DFT results

Q: What does DD-r²SCANH with spin-orbit coupling give for Cs3Rb3Au2(N3)4 (C2/m)?
A: The excess of the least direct gap over the band gap by DD-r2SCANH is 0.97 eV.

Q: What does GGA-PBE give for MnRbF₄ (P4/mbm, tetragonal)?
A: The net magnetic moment is 0.67 μB/atom.